formula  space group  case  functional  result
ordered In₀.₅Ga₀.₅As₀.₃₇₅Sb₀.₆₂₅  Pmm2  -  PET-OMat-S (machine-learned potential)  G_Hill 24.01 GPa; Young's modulus (Voigt–Reuss–Hill average) 60.92 GPa; νH 0.269; empirically estimated Vickers hardness 3.626 GPa; longitudinal sound speed in the polycrystalline material 3.777 km/s; polycrystalline transverse sound velocity 2.124 km/s
ordered Zn₀.₇₅Hg₀.₂₅Te  P-43m  P-42m configuration  HSE06@PBE  calculated energy band gap 1.57 eV
Fe₉PtNi₂  P4/mmm  -  PBEsol  magnetic moment 2.11 Bohr magnetons per atom
rock-salt YN  Fm-3m  -4.5% uniaxial deformation along [110], cell otherwise fixed  MACE-MPA-0 (machine-learned potential)  strain energy 33.24 meV per atom; uniaxial normal stress (compression negative) -16.83 GPa